Calculated properties

Within r2SCAN+rVV10, C18H12F3NO3 (P-1, triclinic) is found to have a mean Bader charge on carbon atoms of 0.33 e, a mean Bader charge on hydrogen atoms of 0.08 e, a mean Bader charge on oxygen atoms of -1.19 e, a mean Bader charge on nitrogen atoms of -1.31 e and a mean Bader charge on fluorine atoms of -0.68 e.

TaNbVO6 (P-31c) was studied in r2SCAN+U, where its mean Bader charge on tantalum atoms equals 2.95 e, its mean Bader charge on niobium atoms equals 2.91 e, its mean Bader charge on vanadium atoms equals 1.66 e and its mean Bader charge on oxygen atoms equals -1.25 e.

YPd6Cu6 (Immm) was studied in r²SCAN, where its mean Bader charge on yttrium atoms equals 1.84 e, its mean Bader charge on palladium atoms equals -0.38 e and its mean Bader charge on copper atoms equals 0.07 e.

Within r²SCAN, Ag7Zn (Fm-3m) is found to have a mean Bader charge on silver atoms of -0.04 e and a mean Bader charge on zinc atoms of 0.30 e.

Within r2SCAN+U, Ni2NbBO6 (Pnma, orthorhombic) is found to have a mean Bader charge on nickel atoms of 1.37 e, a mean Bader charge on niobium atoms of 2.83 e, a mean Bader charge on boron atoms of 2.42 e and a mean Bader charge on oxygen atoms of -1.33 e.

Within r²SCAN, SrZnO2 (R-3m, rhombohedral) is found to have a mean Bader charge on strontium atoms of 1.63 e, a mean Bader charge on zinc atoms of 1.02 e and a mean Bader charge on oxygen atoms of -1.33 e.

Within r2SCAN+rVV10, Ta4Pd3Te16 (C2/m, monoclinic) is found to have a mean Bader charge on palladium atoms of -0.24 e, a mean Bader charge on tantalum atoms of 1.40 e and a mean Bader charge on tellurium atoms of -0.30 e.

Mn4GeSiC2 (P-6m2, hexagonal) was studied in r²SCAN, where its mean Bader charge on manganese atoms equals 0.86 e, its mean Bader charge on germanium atoms equals -0.42 e, its mean Bader charge on silicon atoms equals -0.33 e and its mean Bader charge on carbon atoms equals -1.34 e.

V3W3Ge2 (R32, rhombohedral) was studied in r²SCAN, where its mean Bader charge on vanadium atoms equals 0.84 e, its mean Bader charge on tungsten atoms equals -0.27 e and its mean Bader charge on germanium atoms equals -0.85 e.

Within r2SCAN+rVV10, Ca4AsTe2Br (P2/m, monoclinic) is found to have a mean Bader charge on calcium atoms of 1.47 e, a mean Bader charge on arsenic atoms of -2.02 e, a mean Bader charge on tellurium atoms of -1.47 e and a mean Bader charge on bromine atoms of -0.89 e.

Within r2SCAN+U, Ni3TiSb2(PO4)6 (R3, rhombohedral) is found to have a mean Bader charge on nickel atoms of 1.46 e, a mean Bader charge on titanium atoms of 2.50 e, a mean Bader charge on antimony atoms of 2.59 e, a mean Bader charge on phosphorus atoms of 3.89 e and a mean Bader charge on oxygen atoms of -1.47 e.

Hf2TiZn6 (P6/mmm, hexagonal) was studied in r²SCAN, where its mean Bader charge on hafnium atoms equals 1.32 e, its mean Bader charge on titanium atoms equals 1.24 e and its mean Bader charge on zinc atoms equals -0.65 e.